Calculated properties

| formula | symmetry | theory | result |
|---|---|---|---|
| LiPb$_2$RhO$_6$ | P2$_1$/c, #14 | DFT-r2SCAN | V$_{zz}$(Rh) -2.62 ×10²¹ V/m²; Rh quadrupolar asymmetry parameter η$_Q$ 0.93 |
| Cu2AgGa | Pmmn | DFT-r2SCAN | V$_{zz}$(Cu) -0.24 ×10²¹ V/m²; Cu quadrupolar asymmetry parameter η$_Q$ 0.81; modulus of the copper nuclear quadrupole coupling e²Qq/h 1.27 MHz; maximum copper nuclear quadrupole resonance (NQR) frequency 0.698 MHz; V$_{zz}$(Ag) -3.49 ×10²¹ V/m²; Ag quadrupolar asymmetry parameter η$_Q$ 0.07 |
| Na$_2$ZrMo$_3$O$_{12}$ | C2/c, #15 | DFT-r2SCAN | V$_{zz}$(Na) 0.56 ×10²¹ V/m²; Na quadrupolar asymmetry parameter η$_Q$ 0.35; modulus of the sodium nuclear quadrupole coupling e²Qq/h 1.40 MHz; maximum sodium nuclear quadrupole resonance (NQR) frequency 0.717 MHz; V$_{zz}$(Zr) 3.52 ×10²¹ V/m²; Zr quadrupolar asymmetry parameter η$_Q$ 0.17 |
| C16H16BFeP | P-1 | r2SCAN+rVV10 | V$_{zz}$(Fe) 9.42 ×10²¹ V/m²; Fe quadrupolar asymmetry parameter η$_Q$ 0.13; V$_{zz}$(B) 1.18 ×10²¹ V/m²; B quadrupolar asymmetry parameter η$_Q$ 0.05; modulus of the boron nuclear quadrupole coupling e²Qq/h 1.16 MHz; maximum boron nuclear quadrupole resonance (NQR) frequency 0.581 MHz |
| NdMgGa | P-62m, #189 | DFT-r2SCAN | V$_{zz}$(Mg) -0.46 ×10²¹ V/m²; Mg quadrupolar asymmetry parameter η$_Q$ 0.47; modulus of the magnesium nuclear quadrupole coupling e²Qq/h 2.22 MHz; maximum magnesium nuclear quadrupole resonance (NQR) frequency 0.639 MHz |
| CsCaTmCl$_6$ | P312, #149 | r2SCAN+rVV10 | V$_{zz}$(Cs) -3.11 ×10²¹ V/m²; Cs quadrupolar asymmetry parameter η$_Q$ 0.00; modulus of the cesium nuclear quadrupole coupling e²Qq/h 0.258 MHz; maximum cesium nuclear quadrupole resonance (NQR) frequency 0.055 MHz; V$_{zz}$(Ca) 0.32 ×10²¹ V/m²; Ca quadrupolar asymmetry parameter η$_Q$ 0.00 |
| Ag$_2$In$_2$Bi | P4/mbm, #127 | DFT-r2SCAN | V$_{zz}$(Bi) -3.44 ×10²¹ V/m²; Bi quadrupolar asymmetry parameter η$_Q$ 0.00; modulus of the bismuth nuclear quadrupole coupling e²Qq/h 35.1 MHz; maximum bismuth nuclear quadrupole resonance (NQR) frequency 5.86 MHz |
| Ag$_3$SnAs$_7$ | P2$_1$/m, #11 | DFT-r2SCAN | V$_{zz}$(Sn) -10.8 ×10²¹ V/m²; Sn quadrupolar asymmetry parameter η$_Q$ 0.43 |
| YNi$_4$Al$_8$ | I4/mmm, #139 | DFT-r2SCAN | V$_{zz}$(Y) 1.73 ×10²¹ V/m²; Y quadrupolar asymmetry parameter η$_Q$ 0.00; V$_{zz}$(Ni) -3.03 ×10²¹ V/m²; Ni quadrupolar asymmetry parameter η$_Q$ 0.33; modulus of the nickel nuclear quadrupole coupling e²Qq/h 11.9 MHz; maximum nickel nuclear quadrupole resonance (NQR) frequency 6.04 MHz |
| cotunnite-type lead bromide | - | r2SCAN+rVV10 | V$_{zz}$(Pb) 4.71 ×10²¹ V/m²; Pb quadrupolar asymmetry parameter η$_Q$ 0.80 |
| CuAgAu$_{14}$ | Amm2, #38 | DFT-r2SCAN | V$_{zz}$(Cu) 0.98 ×10²¹ V/m²; Cu quadrupolar asymmetry parameter η$_Q$ 0.39; modulus of the copper nuclear quadrupole coupling e²Qq/h 5.24 MHz; maximum copper nuclear quadrupole resonance (NQR) frequency 2.69 MHz; V$_{zz}$(Ag) 2.65 ×10²¹ V/m²; Ag quadrupolar asymmetry parameter η$_Q$ 0.30 |
| Ba2YTaO6 | C2/m | DFT-r2SCAN | V$_{zz}$(Ta) 0.63 ×10²¹ V/m²; Ta quadrupolar asymmetry parameter η$_Q$ 0.75; modulus of the tantalum nuclear quadrupole coupling e²Qq/h 48.4 MHz; maximum tantalum nuclear quadrupole resonance (NQR) frequency 9.76 MHz |
| In$_3$Ta$_3$O$_6$(BO$_3$)$_2$ | P-62m, #189 | DFT-r2SCAN | V$_{zz}$(In) 2.86 ×10²¹ V/m²; In quadrupolar asymmetry parameter η$_Q$ 0.45; modulus of the indium nuclear quadrupole coupling e²Qq/h 53.3 MHz; maximum indium nuclear quadrupole resonance (NQR) frequency 8.74 MHz; V$_{zz}$(Ta) -10.9 ×10²¹ V/m²; Ta quadrupolar asymmetry parameter η$_Q$ 0.03 |
| La2Ir4SnSb3 | P-4m2 | DFT-r2SCAN | V$_{zz}$(La) 4.50 ×10²¹ V/m²; La quadrupolar asymmetry parameter η$_Q$ 0.54; modulus of the lanthanum nuclear quadrupole coupling e²Qq/h 22.4 MHz; maximum lanthanum nuclear quadrupole resonance (NQR) frequency 4.65 MHz; V$_{zz}$(Sn) -11.4 ×10²¹ V/m²; Sn quadrupolar asymmetry parameter η$_Q$ 0.00 |
| ZnGe2F6 | C2/c | r2SCAN+rVV10 | V$_{zz}$(Zn) 3.10 ×10²¹ V/m²; Zn quadrupolar asymmetry parameter η$_Q$ 0.89; modulus of the zinc nuclear quadrupole coupling e²Qq/h 9.16 MHz; maximum zinc nuclear quadrupole resonance (NQR) frequency 2.47 MHz; V$_{zz}$(Ge) -21.2 ×10²¹ V/m²; Ge quadrupolar asymmetry parameter η$_Q$ 0.39 |
| C$_{13}$H$_{16}$O$_3$Si | Cc, #9 | r2SCAN+rVV10 | V$_{zz}$(Si) 1.92 ×10²¹ V/m²; Si quadrupolar asymmetry parameter η$_Q$ 0.16 |
| KNaIn$_2$Br$_8$ | I-4m2, #119 | r2SCAN+rVV10 | V$_{zz}$(K) 0.014 ×10²¹ V/m²; K quadrupolar asymmetry parameter η$_Q$ 0.00; modulus of the potassium nuclear quadrupole coupling e²Qq/h 0.020 MHz; maximum potassium nuclear quadrupole resonance (NQR) frequency 0.010 MHz; V$_{zz}$(Na) -0.169 ×10²¹ V/m²; Na quadrupolar asymmetry parameter η$_Q$ 0.00 |
| SrZnZr2N4 | Cmcm | DFT-r2SCAN | V$_{zz}$(Sr) -3.63 ×10²¹ V/m²; Sr quadrupolar asymmetry parameter η$_Q$ 0.63; modulus of the strontium nuclear quadrupole coupling e²Qq/h 26.8 MHz; maximum strontium nuclear quadrupole resonance (NQR) frequency 4.32 MHz; V$_{zz}$(Zn) -2.91 ×10²¹ V/m²; Zn quadrupolar asymmetry parameter η$_Q$ 0.72 |
| Pt3AuBe2 | P4/mmm | DFT-r2SCAN | V$_{zz}$(Be) 0.00 ×10²¹ V/m² |
| Pd$_5$Al$_2$Si | Pbam, #55 | DFT-r2SCAN | V$_{zz}$(Al) 1.63 ×10²¹ V/m²; Al quadrupolar asymmetry parameter η$_Q$ 0.16; modulus of the aluminum nuclear quadrupole coupling e²Qq/h 5.77 MHz; maximum aluminum nuclear quadrupole resonance (NQR) frequency 1.72 MHz; V$_{zz}$(Si) 2.73 ×10²¹ V/m²; Si quadrupolar asymmetry parameter η$_Q$ 0.64 |
| KNa$_2$AgCl$_4$ | Cmcm, #63 | r2SCAN+rVV10 | V$_{zz}$(K) -0.67 ×10²¹ V/m²; K quadrupolar asymmetry parameter η$_Q$ 0.08; modulus of the potassium nuclear quadrupole coupling e²Qq/h 0.982 MHz; maximum potassium nuclear quadrupole resonance (NQR) frequency 0.492 MHz; V$_{zz}$(Na) 0.55 ×10²¹ V/m²; Na quadrupolar asymmetry parameter η$_Q$ 0.21 |
| CaYAgTe3 | P21/m | r2SCAN+rVV10 | V$_{zz}$(Y) 1.47 ×10²¹ V/m²; Y quadrupolar asymmetry parameter η$_Q$ 0.82 |
| GdCuSi | P6$_3$/mmc, #194 | DFT-r2SCAN | V$_{zz}$(Gd) -3.12 ×10²¹ V/m²; Gd quadrupolar asymmetry parameter η$_Q$ 0.00; modulus of the gadolinium nuclear quadrupole coupling e²Qq/h 95.7 MHz; maximum gadolinium nuclear quadrupole resonance (NQR) frequency 47.8 MHz; V$_{zz}$(Cu) 6.73 ×10²¹ V/m²; Cu quadrupolar asymmetry parameter η$_Q$ 0.00 |
| TlSbBr$_4$ | C2/c, #15 | r2SCAN+rVV10 | V$_{zz}$(Tl) 6.06 ×10²¹ V/m²; Tl quadrupolar asymmetry parameter η$_Q$ 0.73; V$_{zz}$(Sb) -15.7 ×10²¹ V/m²; Sb quadrupolar asymmetry parameter η$_Q$ 0.24; modulus of the antimony nuclear quadrupole coupling e²Qq/h 206 MHz; maximum antimony nuclear quadrupole resonance (NQR) frequency 61.1 MHz |